| Compound | Space group | Case | Functional | Remark | Result |
|---|---|---|---|---|---|
| Al2SeS | No. 187 | Pb-for-Al substitution (next to 1 Al and 3 S), 1 in every 16 substituted | DFT-LDA | doubtful | total magnetization of the cell 0.000 μ_B; highest spin moment of any atom 0.000 μ_B |
| Sb2S3 | No. 166 | sheet, 2 monolayers | HSE06@PBE | - | E_vac − E_CBM 4.93 eV |